Simulation summary

When HfZrGe (space group P4/nmm) is calculated with r²SCAN, the lowest optical phonon frequency at Γ (imaginary shown as negative) is 100.0 1/cm.
We ran HISS on TaPd (space group P4/nmm, no. 129) (-0.8% uniaxial deformation along [100]) and found that its DOS within ~0.2 eV of E_F is 0.330 states/eV per atom, its ⟨v_F⟩ is 6.469 10⁵ m/s, its elastic strain energy is 0.545 meV per atom and its applied uniaxial stress (σ > 0 for tension) is -1.442 GPa.
We ran GGA-PBEsol on CaGaAlS4 (space group Cmcm, no. 63) and found that its formation energy from the elements is -1.2 eV per atom.
We ran GGA-PBEsol on TiRu4Al3 (space group P4/mmm) and found that its intrinsic resistivity at 300 K is 12 micro-ohm cm.
When Ba3Mg2Cu2P4 (space group P-3m1, no. 164) is calculated with PET-MAD-S 1.6 (machine-learned potential), the incompressibility is 56 GPa.
When Pb2Mn2S3Te (space group Pm, no. 6) is calculated with HSEsol, the theoretical direct band gap is 2.147 eV and the largest atomic spin magnetic moment is 4.377 μ_B.
When YCuZn (space group Cmcm) is calculated with GGA-PBEsol, the volume per atom is 18 Å³ per atom.
When Zn2Y2Cu2As3P (space group Cm, no. 8) (-1% biaxial strain parallel to (001)) is calculated with PET-OMAD-S (machine-learned potential), the elastic strain energy is 1.034 meV per atom and the mean biaxial stress (tension positive) is -0.927 GPa.
When Ca2Zn3 (space group P-3m1) is calculated with r²SCAN, the volume per atom is 26 Å³ per atom.
We ran GAM on CsO (space group Cmce, no. 64) and found that its low-frequency dielectric constant is 9.
We ran r²SCAN on Ca2SnO4 (space group Pbam) (at 3 GPa) and found that its theoretical bandgap energy is 3.6 eV. When Ca2SnO4 (Pbam) at ambient pressure is measured, the band gap is 5.05 eV.
We ran HSE06 on KAg2YCl6 (space group R-3, no. 148) and found that its formation energy from the elements is -1.7 eV per atom.
We ran HSE06 on TaNiB4 (space group Cmmm, no. 65) and found that its DOS within ~0.4 eV of E_F is 0.242 states/eV per atom.
When KLiCdO2 (space group P3m1) is calculated with GGA-PBEsol, the formation energy from the elements is -1.3 eV per atom.
When Ni5AuSn6 (space group R-3, no. 148) (-2.25% biaxial strain parallel to (0001), zero out-of-plane strain) is calculated with r²SCAN, the average distance from each atom to its closest neighbor is 2.529 Å, the shortest bond length from Au to its first coordination sphere is 2.559 Å and the d_max from Au to its first coordination shell is 2.736 Å.
When SrWO4 (space group R-3m, no. 166) is calculated with r²SCAN, the volume per atom is 12 Å³ per atom.